Calculated properties

| compound | case | theory | remark | log10 of the forward rate constant in s⁻¹ (200 °C) | log10 of the forward rate constant in s⁻¹ (300 °C) | log10 of the forward rate constant in s⁻¹ (400 °C) |
|---|---|---|---|---|---|---|
| TaF5(ads) → TaF4(ads) + F(ads) on Al-terminated Al3Ta(110), CH3-precovered at 7.2 nm⁻² | A = 1.4 nm² | harmonic transition-state theory on rev-vdW-DF2 | this method missed its lab check on clean surfaces' barriers; an adsorbed state may be short-lived; the layer has a lower arrangement that the search missed; the saddle has no imaginary mode on a rigid slab; the layer rearranges into a lower form than its reference; may be too fast, as any rise to the separated fragments isn't counted | 9.5 | 10.1 | 10.5 |
| reaction Rh(C2H4)2(acac)* → Rh(C2H4)2* + acac* on Rh(111) precovered with 1.3 acac per nm² | 1.57 nm² cell, acac: acetylacetonate | harmonic transition-state theory on RPBE//rev-vdW-DF2 | may be too fast, as any rise to the separated fragments isn't counted; the reactant is unbound in this method, so this means little | 7.7 | 8.6 | 9.3 |